Calculated properties

Compound & Space group & Case & Functional & Remark & Result \\
\hline
indium arsenide & F-43m, no. 216 & relaxed [100] tensile loading at a fixed hydrostatic pressure of −2 GPa, stress and strain measured from equilibrium at that pressure & DFT (r2SCAN) & on a k-mesh that may miss the band edges & calculated energy gap E_g at tensile strain ε = 27.5% 0.00 eV; calculated energy gap E_g at tensile strain ε = 30% 0.00 eV; calculated energy gap E_g at tensile strain ε = 32.5% 0.00 eV; calculated energy gap E_g at tensile strain ε = 35% 0.00 eV; calculated energy gap E_g at tensile strain ε = 37.5% 0.00 eV; calculated energy gap E_g at tensile strain ε = 40% 0.00 eV \\
AlN & P63mc & cleavage on the (10-11) plane, wurtzite structure, cut between atomic planes 0.39 Å apart, with Al outermost on both sides & DFT (r2SCAN) & may depend on the slab's thickness; on a k-mesh that may miss the band edges & calculated electronic band gap (cleaved without relaxation, surfaces far apart) 0.00 eV \\